According to r2SCAN, Nd4Na5Ge4O16F [I-4, tetragonal] has a shear modulus of 40 GPa and a Young's modulus of 104 GPa.

At the r2SCAN level, SrGe3Si4 [P-3m1] shows a shear modulus of 55 GPa and a Young's modulus of 131 GPa.

According to r²SCAN+U, NiMoB2O6 [R-3, rhombohedral] has a shear modulus of 89 GPa and a Young's modulus of 229 GPa.

According to r²SCAN+rVV10, HfSn2SeS3 [Pnma] has a shear modulus of 22 GPa and a Young's modulus of 55 GPa.